Calculated properties

## NiIr4 [I4/m]
r2SCAN results
enthalpy of formation: 0.0 eV per atom

## TiVAlB6 [R3m]
PBE results
enthalpy of formation: -0.6 eV per atom

## (H3O)ZnAsO4 [P1]
r2SCAN results
enthalpy of formation: -1.3 eV per atom

## KGaRuO4 [C2]
PBE results
enthalpy of formation: -1.2 eV per atom

## half-Heusler MnPtBi
PBE results
enthalpy of formation: -0.1 eV per atom

## KMoF4 [Immm]
r2SCAN results
enthalpy of formation: -2.8 eV per atom

## ScNi2Al [Fm-3m]
r2SCAN results
enthalpy of formation: -0.6 eV per atom

## elpasolite K2NaCrF6
r2SCAN+U results
enthalpy of formation: -3.2 eV per atom

## BiPoCl [P3m1]
r2SCAN+rVV10 results
enthalpy of formation: -0.7 eV per atom

## FeAlF6 [Fm-3m]
r2SCAN+U results
enthalpy of formation: -3.2 eV per atom

## RbCd3RhO5 [R3m], treated as non-magnetic
r2SCAN results
enthalpy of formation: -1.1 eV per atom

## KMoSe2 [P-1]
r2SCAN results
enthalpy of formation: -0.8 eV per atom

## MnV2O7 [P21/m]
r2SCAN+U results
enthalpy of formation: -2.1 eV per atom

## LiTiTe2 [P-3m1]
r2SCAN results
enthalpy of formation: -1.0 eV per atom

## Li3As [P63/mmc]
r2SCAN results
enthalpy of formation: -0.8 eV per atom
observed: formation enthalpy -340 kJ/mol

## Na-ordered P2-NaCo2O4 [Pmmn]
r2SCAN+rVV10 results
enthalpy of formation: -1.5 eV per atom